Relaxed structures from a DFT study of gaseous SbCl2(NiPr2); name: dichloro(diisopropylamido)antimony

They can include metastable forms and fragments. An ion may have rearranged or come apart. Learned potentials proposed many of the starting structures.

The neutral form of SbCl2(NiPr2) (6 C, 2 Cl, 14 H, 1 N and 1 Sb atoms, singlet), relaxed in ωB97X-D3(BJ):
24
pbc="F F F"
Sb 1.918 1.219 1.141
Cl 2.008 0.026 3.16
Cl 0.658 2.983 2.056
C 0.5 1.126 -1.962
C 0.483 -0.128 -1.081
C 1.66 -1.056 -1.395
N 0.433 0.205 0.349
C -0.79 -0.089 1.108
C -2.008 0.651 0.55
C -1.021 -1.598 1.224
H -0.354 1.778 -1.727
H 0.461 0.866 -3.032
H 1.425 1.707 -1.8
H -0.441 -0.681 -1.307
H 1.616 -1.96 -0.769
H 1.659 -1.358 -2.454
H 2.624 -0.554 -1.199
H -0.615 0.292 2.126
H -1.821 1.735 0.526
H -2.258 0.315 -0.469
H -2.89 0.466 1.184
H -1.903 -1.806 1.851
H -0.146 -2.083 1.681
H -1.199 -2.058 0.238

The cation of SbCl2(NiPr2) (6 C, 2 Cl, 14 H, 1 N and 1 Sb atoms, charge +1, doublet), relaxed in ωB97X-D3(BJ):
24
pbc="F F F"
Sb 2.034 1.332 1.12
Cl 2.126 -0.13 2.886
Cl 0.628 2.892 2.045
C 0.536 1.146 -1.956
C 0.425 -0.123 -1.099
C 1.623 -1.065 -1.284
N 0.352 0.266 0.302
C -0.815 -0.061 1.111
C -2.057 0.642 0.54
C -0.978 -1.586 1.204
H -0.314 1.822 -1.788
H 0.546 0.858 -3.018
H 1.473 1.694 -1.758
H -0.5 -0.656 -1.357
H 1.542 -1.952 -0.639
H 1.655 -1.4 -2.331
H 2.58 -0.558 -1.076
H -0.616 0.336 2.117
H -1.909 1.73 0.486
H -2.327 0.26 -0.455
H -2.9 0.444 1.218
H -1.813 -1.796 1.887
H -0.074 -2.058 1.614
H -1.217 -2.037 0.23

The anion of SbCl2(NiPr2) (6 C, 2 Cl, 14 H, 1 N and 1 Sb atoms, charge -1, doublet), relaxed in ωB97X-D3(BJ):
24
pbc="F F F"
Sb -1.231 1.66 1.235
Cl -0.927 0.349 3.517
Cl -1.627 3.132 -0.931
C 1.941 1.121 1.127
C 1.203 -0.042 0.463
C 1.374 -1.327 1.289
N -0.202 0.268 0.202
C -0.791 -0.52 -0.879
C -2.311 -0.625 -0.762
C -0.396 0.005 -2.268
H 3.016 0.887 1.211
H 1.557 1.303 2.143
H 1.827 2.044 0.536
H 1.692 -0.205 -0.518
H 2.442 -1.596 1.378
H 0.95 -1.183 2.293
H 0.853 -2.175 0.817
H -0.397 -1.553 -0.786
H -2.786 0.357 -0.913
H -2.703 -1.311 -1.532
H -2.602 -1.008 0.23
H 0.699 0.079 -2.37
H -0.82 1.008 -2.421
H -0.762 -0.671 -3.062

The neutral form of SbCl(NiPr2) (6 C, 1 Cl, 14 H, 1 N and 1 Sb atoms, doublet), relaxed in ωB97X-D3(BJ):
23
pbc="F F F"
Sb 0.728 1.248 -1.926
Cl 2.836 1.627 -0.885
C -0.453 1.754 1.246
C -1.081 0.653 0.385
C -2.337 1.158 -0.329
N -0.136 0.064 -0.58
C 0.381 -1.268 -0.236
C 1.119 -1.895 -1.416
C 1.265 -1.269 1.017
H -1.156 2.098 2.022
H 0.468 1.405 1.734
H -0.188 2.627 0.625
H -1.388 -0.17 1.053
H -2.087 1.981 -1.022
H -3.074 1.548 0.391
H -2.804 0.35 -0.912
H -0.505 -1.9 -0.03
H 0.495 -1.894 -2.323
H 2.058 -1.359 -1.633
H 1.386 -2.937 -1.183
H 0.72 -0.894 1.896
H 1.602 -2.293 1.248
H 2.15 -0.634 0.862

The cation of SbCl(NiPr2) (6 C, 1 Cl, 14 H, 1 N and 1 Sb atoms, charge +1, singlet), relaxed in ωB97X-D3(BJ):
23
pbc="F F F"
Sb 1.006 1.866 1.575
Cl 1.278 0.847 3.59
C -1.197 1.69 -0.977
C -0.036 0.7 -0.878
C 1.21 1.177 -1.624
N 0.285 0.406 0.554
C 0.018 -0.972 1.042
C 0.931 -1.972 0.331
C -1.467 -1.314 0.921
H -0.909 2.684 -0.586
H -1.49 1.829 -2.028
H -2.074 1.336 -0.417
H -0.353 -0.256 -1.313
H 1.548 2.166 -1.263
H 0.989 1.293 -2.696
H 2.037 0.46 -1.517
H 0.28 -0.972 2.108
H 1.99 -1.704 0.46
H 0.712 -2.044 -0.745
H 0.777 -2.971 0.765
H -1.643 -2.301 1.372
H -2.09 -0.581 1.455
H -1.8 -1.366 -0.126

The anion of SbCl(NiPr2) (6 C, 1 Cl, 14 H, 1 N and 1 Sb atoms, charge -1, singlet), relaxed in ωB97X-D3(BJ):
23
pbc="F F F"
Sb -1.639 0.384 2.213
Cl 0.299 -0.126 3.738
C 0.94 -1.88 0.289
C -0.489 -1.378 0.025
C -0.911 -1.624 -1.433
N -0.708 0.006 0.44
C 0.125 1.01 -0.228
C 1.224 1.589 0.672
C -0.741 2.131 -0.815
H 1.197 -1.723 1.347
H 1.68 -1.345 -0.332
H 1.027 -2.956 0.057
H -1.161 -1.976 0.661
H -0.286 -1.058 -2.144
H -0.822 -2.694 -1.694
H -1.958 -1.314 -1.578
H 0.63 0.516 -1.078
H 0.77 2.11 1.53
H 1.862 0.791 1.08
H 1.856 2.304 0.113
H -0.127 2.887 -1.338
H -1.293 2.628 0
H -1.475 1.716 -1.524
